Calculated properties

formula  symmetry  system  functional  remark  result
SrCu2GeSi  I4mm  -  r²SCAN  -  density of states within about 0.2 eV of the Fermi level 0.307 states/eV per atom; Drude plasma energy (mean over directions) 5.847 eV; Drude plasma energy (in the basal plane) 5.404 eV; Drude plasma energy (along c) 6.645 eV; resistivity times mean free path, ρλ (mean over directions) 12.68 10⁻¹⁶ Ω m²; resistivity times mean free path, ρλ (in the basal plane) 14.30 10⁻¹⁶ Ω m²
Ru3ScTa2  P4/mmm, No. 123  same cell size and shape as LaTa2Ru3  optB88-vdW  -  density of states within about 0.2 eV of the Fermi level 0.702 states/eV per atom
Ga2NiY  R-3m, No. 166  -  HSE12  -  density of states within about 0.2 eV of the Fermi level 0.355 states/eV per atom; mean Fermi velocity 6.429 10⁵ m/s
ReS3TeV  P3m1, No. 156  -  r²SCAN+D3(BJ)-ATM  doubtful: a missing or small moment may come from starting with too little spin, or none  density of states within about 0.2 eV of the Fermi level 0.795 states/eV per atom
AlZr  P-3m1, No. 164  -  AM05  -  density of states within about 0.2 eV of the Fermi level 0.763 states/eV per atom; mean Fermi velocity 4.059 10⁵ m/s
La4Se3Sn  I4/mmm, No. 139  under uniaxial strain of -0.8% in the [100] direction  r²SCAN+SOC  -  density of states within about 0.2 eV of the Fermi level 0.435 states/eV per atom
GaSe2Y3  Immm, No. 71  biaxially strained by +2% in the (001) plane, cell otherwise fixed  HSE  -  density of states within about 0.2 eV of the Fermi level 0.170 states/eV per atom; energy relative to the unstrained cell 9.793 meV/atom; mean in-plane stress, positive in tension 3.072 GPa
Al3Au2  P-3m1, No. 164  same cell size and shape as Pt2Al3  r²SCAN  -  density of states within about 0.2 eV of the Fermi level 0.217 states/eV per atom; Drude plasma energy (mean over directions) 6.381 eV; Drude plasma energy (in the basal plane) 6.747 eV; Drude plasma energy (along c) 5.579 eV; resistivity times mean free path, ρλ (mean over directions) 13.46 10⁻¹⁶ Ω m²; resistivity times mean free path, ρλ (in the basal plane) 12.10 10⁻¹⁶ Ω m²
AsSSn2  R-3m, No. 166  under uniaxial strain of -3.6% in the [11-20] direction  r²SCAN  -  density of states within about 0.2 eV of the Fermi level 0.442 states/eV per atom; mean Fermi velocity 7.344 10⁵ m/s; uniaxial stress, positive in tension -2.257 GPa
CuMo  Amm2, No. 38  same cell size and shape as MoAg  HSE  -  density of states within about 0.2 eV of the Fermi level 0.483 states/eV per atom
cobalt mononitride (CoN)  F-43m, No. 216  -  BEEF-vdW  -  density of states within about 0.2 eV of the Fermi level 0.764 states/eV per atom; mean Fermi velocity 4.797 10⁵ m/s
WTa2Pt  P4/mmm  -  rev-vdW-DF2  -  density of states within about 0.2 eV of the Fermi level 0.809 states/eV per atom; mean Fermi velocity 3.891 10⁵ m/s
Ba2YZrO6  C2/m  +2.4% biaxial strain in the (001) plane  HSE  -  density of states within about 0.2 eV of the Fermi level 0.633 states/eV per atom; energy relative to the unstrained cell 10.28 meV/atom; mean in-plane stress, positive in tension 4.492 GPa
AlAs3In2  Cm, No. 8  same cell size and shape as In2AlSb3  GGA-PBEsol  -  density of states within about 0.2 eV of the Fermi level 0.378 states/eV per atom
SmCu2Ge2  I4/mmm  -  GGA-PBEsol  not the ground state  density of states within about 0.2 eV of the Fermi level 2.197 states/eV per atom; spin polarisation near the Fermi level 85.71 %; largest spin moment on one atom 5.529 μB
AgAu2Zn  P4mm, No. 99  -  HISS  -  density of states within about 0.2 eV of the Fermi level 0.213 states/eV per atom; mean Fermi velocity 14.47 10⁵ m/s
Pd5AlGe  P4/mmm  on the lattice of Pd5SnGe  r²SCAN  -  density of states within about 0.2 eV of the Fermi level 0.295 states/eV per atom
Al3PdTaTi  Amm2, No. 38  -  r²SCAN+D3(BJ)-ATM  -  density of states within about 0.2 eV of the Fermi level 0.417 states/eV per atom
sodium hexasulfide (NaS3)  Imm2, No. 44  -  MS0  -  density of states within about 0.2 eV of the Fermi level 0.160 states/eV per atom; mean Fermi velocity 5.471 10⁵ m/s
NiCu  Pm-3m  on the lattice of PdCu  LDA  -  density of states within about 0.2 eV of the Fermi level 1.895 states/eV per atom; mean Fermi velocity 1.641 10⁵ m/s; spin polarisation near the Fermi level -40.65 %; largest spin moment on one atom 0.175 μB
CuInSn  F-43m, No. 216  -  LDA (VWN)  -  density of states within about 0.2 eV of the Fermi level 0.376 states/eV per atom; mean Fermi velocity 11.69 10⁵ m/s
AsIn4NP2  R3m, No. 160  -  HSE  -  density of states within about 0.2 eV of the Fermi level 0.042 states/eV per atom; shear modulus (Hill average) 31.51 GPa; Young's modulus (Hill average) 82.70 GPa; elastic constant C11 115.4 GPa; elastic constant C12 52.11 GPa; elastic constant C13 44.88 GPa
AgF6Sn  P-1, No. 2  -  LAK  -  density of states within about 0.2 eV of the Fermi level 0.613 states/eV per atom
Co2W  Immm, No. 71  -  OFR2  -  density of states within about 0.2 eV of the Fermi level 1.137 states/eV per atom; mean Fermi velocity 2.675 10⁵ m/s; spin polarisation near the Fermi level -40.54 %; largest spin moment on one atom 0.715 μB